## Me2NH/Cu(100) (clean surface), adsorbed without dissociation, 0.99/nm²
vdW-DF2 results
shortest bond from adsorbate N to surface Cu: 2.23 Å